Simulation summary

With SevenNet-l3i5 (machine-learned potential), we obtain for Ba3Si6N4O9 (P3) (+1.5% biaxial strain parallel to (0001)) a strain energy Es of 3.961 meV/atom and a half-trace of the in-plane stress tensor (compression negative) of 2.945 GPa.